First-principles data

Crystal	Space group	Method	Harmonic heat capacity per volume at 298 K by r2SCAN+U [MJ/(m³·K)]
ScTiO3	Pnma	r²SCAN+U	2.98
rhombohedral Li3V2(PO4)3	-	derived from harmonic phonons (r²SCAN+U, with PBEsol+U's Born charges)	2.39
Li3CoF5	P3	derived from harmonic phonons (r²SCAN+U, with PBEsol+U's Born charges)	3.64
NiCoO2	R-3m	derived from harmonic phonons (r²SCAN+U, with PBE+U's Born charges)	3.61
UV2O6	P-31m	r²SCAN+U	2.90
NiMnF6	R-3	derived from harmonic phonons (r²SCAN+U, with PBE+U's Born charges)	2.88
CrF3 (chromium(III) fluoride)	R-3c	derived from harmonic phonons (r²SCAN+U, with PBE+U's Born charges)	2.81
alpha-NaVO2	-	derived from harmonic phonons (r²SCAN+U, with PBEsol+U's Born charges)	3.11
LiNi2MnO4	Cmmm	derived from harmonic phonons (r²SCAN+U, with PBEsol+U's Born charges)	3.59
goethite (FeO(OH))	Pnma	derived from harmonic phonons (r²SCAN+U, with PBEsol+U's Born charges)	2.95
Li3UO4	I4/mmm	derived from harmonic phonons (r²SCAN+U, with PBE+U's Born charges)	3.20